Computed values

Calculations on Mg$_5$ZnO$_6$ in P$\bar{3}$m1, no. 164 (at 20 GPa) with PET-MAD-S 1.6+D3(BJ) (machine-learned potential) yield a V/N of 8.4 Å³/atom.
Calculations on SrNb$_2$O$_6$ in C2/m, no. 12 with PET-MAD-S 1.6 (machine-learned potential) yield a bulk modulus K of 93 GPa.
With vdW-DF-C09, we obtain for ZrCu2Zn in Fm-3m a softest optical mode frequency at q = 0 (negative if unstable) of 152.8 cm^-1.
Calculations on MgLiCuSnS$_4$ in I$\bar{4}$, no. 82 (+3% biaxial strain in the (001) plane) with PBEsol (remark: without LO-TO splitting) yield a highest optical phonon frequency at Γ of 375 cm^-1.
Calculations on K$_2$PtH$_4$ in I4/mmm, no. 139 with HSE06 yield a calculated bandgap energy of 3.73 eV.
With r²SCAN, we obtain for ordered Cd$_{0.8}$Zn$_{0.2}$Se$_{0.2}$Te$_{0.8}$ in I$\bar{4}$m2, no. 119 (-2.25% biaxial strain in the (001) plane) a calculated lowest direct bandgap of 1.054 eV.
Calculations on La$_2$PdCuGe$_2$ in P$\bar{6}$m2, no. 187 (+2.4% uniaxial strain along [1-100]) with r2SCAN+SOC yield a mean density of states in a window of roughly ±0.2 eV centred on E$_F$ of 0.555 states/eV per atom, a strain energy of 4.461 meV per atom and a tension-positive uniaxial stress of 2.538 GPa.
Calculations on ordered Mg$_{0.5}$Zn$_{0.5}$Cu in P4/mmm, no. 123 with PBEsol (remark: doubtful) yield an average v$_F$ of 11.65 10⁵ m/s.
With PBEsol, we obtain for ordered In$_{0.5}$Al$_{0.5}$N in P3m1, no. 156 a softest optical mode frequency at q = 0 (negative if unstable) of 142.6 cm^-1, a directionally averaged lattice thermal conductivity κ$_L$ at 300 K of 88.92 W/mK, a lattice thermal conductivity perpendicular to the c axis at 300 K of 96.13 W/mK and an average lattice thermal conductivity of the isotopically pure crystal at 300 K of 89.87 W/mK.
With BLYP, we obtain for NiCu$_3$In$_2$ in P$\bar{3}$m1, no. 164 (-1.2% biaxial strain in the (10-10) plane) a V/N of 15.8 Å³/atom.
With LDA, we obtain for CaGa$_6$ in P4/mmm, no. 123 (on the lattice of SrGa6) a mean density of states in a window of roughly ±0.2 eV centred on E$_F$ of 0.334 states/eV per atom.
With HSE06, we obtain for Zr$_2$Zn$_2$GaSn in P$\bar{6}$m2, no. 187 a V/N of 18.4 Å³/atom.
Calculations on Hf2RuN in Immm with PBEsol (remark: without LO-TO splitting) yield a highest optical phonon frequency at Γ of 677 cm^-1.
With LDA, we obtain for Bi2Te3-type In$_2$Te$_3$ (remark: without LO-TO splitting) a highest optical phonon frequency at Γ of 146 cm^-1.
Calculations on ScMgPd6 in P4/mmm with PBEsol (remark: without LO-TO splitting) yield a highest optical phonon frequency at Γ of 261 cm^-1.
Calculations on ZrSi2C3 in Imm2 (-3.6% biaxial strain in the (100) plane) with PBEsol yield a softest optical mode frequency at q = 0 (negative if unstable) of 177.1 cm^-1.
With HSE06+D3, we obtain for ScAlCl6 in C2 a softest optical mode frequency at q = 0 (negative if unstable) of 91.64 cm^-1.
With LDA, we obtain for MoPt$_2$ in Fd$\bar{3}$m, no. 227 a formation energy per atom of 0.19 eV/atom.
With r²SCAN, we obtain for Ga$_2$SeTe$_2$ in Cm, no. 8 a V/N of 30.3 Å³/atom.
With LDA, we obtain for TePI in P3m1, no. 156 a highest Gamma-point phonon wavenumber of the calculated cell of 317.6 cm^-1.
With PET-OMat-S (machine-learned potential), we obtain for CaLa$_2$Zn in P4/mmm, no. 123 (-1.6% biaxial strain in the (100) plane) (remark: without LO-TO splitting) a highest optical phonon frequency at Γ of 141 cm^-1.
Calculations on RbCdInF$_6$ in P312, no. 149 with LDA yield a calculated bandgap energy of 4.13 eV.
With PBEsol+DMFT, we obtain for Mn2FeZn in P4/mmm a max. long-lived d moment (PM state) of 2.473 μ_B and a largest instantaneous d-shell moment m$_{inst}$ of 2.958 μ_B.
With PBEsol, we obtain for LiZrPdGa in F$\bar{4}$3m, no. 216 a bulk modulus K of 126 GPa.